transition-state theory on r2SCAN+rVV10 run on clean Si(001)-2×1, reaction AsH3(g) → AsH2* + H* (dissociative adsorption; AsH2 goes to the Ga atom and H to the Si atom) at the two atoms of one dimer (bare Si and bare Ga), 2.36 nm² cell (remark: this method missed its lab check on barriers; a lower path may exist; the adsorbed state is at another site) finished: base-10 logarithm of the rate constant (s⁻¹) at 400 °C, with the adsorbed state as the initial state = 6.6, base-10 logarithm of the rate constant (s⁻¹) at 600 °C, with the adsorbed state as the initial state = 8.1, base-10 logarithm of the rate constant (s⁻¹) at 800 °C, with the adsorbed state as the initial state = 9.1, base-10 logarithm of the rate constant (s⁻¹) at 1000 °C, with the adsorbed state as the initial state = 9.7
transition-state theory on r2SCAN+rVV10 run on unpassivated clean InP(110) surface, reaction Al (adatom) + In (top layer) → Al (top layer) + In (adatom) (an adatom's exchange into the top layer), lateral cell area of 1.47 nm² (remark: not checked against measurements) finished: log10 k (k in s⁻¹) at 400 °C = 6.9, log10 k (k in s⁻¹) at 550 °C = 8.0, log10 k (k in s⁻¹) at 700 °C = 8.7
transition-state theory on HSE06-D3(BJ)//r2SCAN+rVV10 with a CCSD(T) cluster correction run on otherwise H-passivated Si(110) surface, reaction Ge2H6(g) → GeH3* + GeH3* (dissociative adsorption) at two bonded surface atoms (bare Ge and bare Ge), lateral cell area of 1.25 nm² (remark: r2SCAN+rVV10 missed its lab check on barriers) finished: base-10 logarithm of the rate constant (s⁻¹) at 800 °C, with the adsorbed state as the initial state = 8.6, base-10 logarithm of the rate constant (s⁻¹) at 1000 °C, with the adsorbed state as the initial state = 9.2
transition-state theory on r2SCAN+rVV10 run on low-cristobalite SiO₂(101) with 4.9 single silanol groups per square nanometre, reaction O-SiMe2(NMe2)* + O3 → O-SiMe(NMe2)(CH2-OOOH)* (oxidant's insertion; following O-H* + SiMe2(NMe2)2 → O-SiMe2(NMe2)* + HNMe2; the grafted Si is bonded to one O of the surface), lateral cell area of 1.63 nm² (remark: not checked against measurements; an electron probably moves on adsorption; one determinant describes ozone poorly; the surface has already gained unpaired spins) finished: base-10 logarithm of the rate constant (s⁻¹) at 100 °C, with the adsorbed state as the initial state = 2.5, base-10 logarithm of the rate constant (s⁻¹) at 200 °C, with the adsorbed state as the initial state = 4.8, base-10 logarithm of the rate constant (s⁻¹) at 300 °C, with the adsorbed state as the initial state = 6.3, base-10 logarithm of the rate constant (s⁻¹) at 400 °C, with the adsorbed state as the initial state = 7.4